DFT results

According to r2SCAN+D3(BJ), NbSe₃S₈ (space group C2, monoclinic) has a near-Fermi-level density of states (DOS, window half-width ≈ 0.4 eV) of 0.447 states/eV per atom and a largest normal-mode wavenumber at the simulation cell's Brillouin-zone center of 401.8 cm⁻¹. According to HSEsol, Cu4PtAl5 (space group P4/mmm) (on the lattice of Ir4PtAl5) has a near-Fermi-level density of states (DOS, window half-width ≈ 0.2 eV) of 0.233 states/eV per atom. According to DFT (r2SCAN), W2Ni (space group Cmmm) has a lowest zone-center optical phonon frequency (negative if imaginary) of 116.0 cm⁻¹. According to DFT-LDA, K₄CdBi₂ (space group R3̄m, rhombohedral) has a mean atomic volume of 42.8 Å³ per atom. According to DFT (r2SCAN), In3Ga2As5 (space group R3m) (+1.5% biaxial strain in the (0001) plane) has a mean atomic volume of 26.8 Å³ per atom. At the MS-PBEl level, WMoN2 (space group P3m1) shows an in-plane ρλ product of 10.62 10⁻¹⁶ Ω m² and a c-axis resistivity–mean free path product of 7.138 10⁻¹⁶ Ω m². According to WC, B3PAsSb (space group Imm2) has a calculated VBM–CBM gap of 0.48 eV. At the hybrid DFT (HSE06) level, BaSr2NiS3O (space group C2/c) (remark: doubtful: the cell and its end members may not have kept one structure) shows a ΔE_mix vs. C2/c BaSr₂NiO₄ and C2/c BaSr₂NiS₄ of 134.4 meV per atom.